RPBE//r2SCAN+rVV10 predicts that the reaction Co(CO)3(NO) → O* + C3CoNO3* on clean TiN(100) surface (1.16 nm² cell) (remark: not checked against measurements; its electronic state is in doubt; other bonds change too) has a reaction energy before product desorption, relative to the separated reactants, with the surface annealed of -1.20 eV.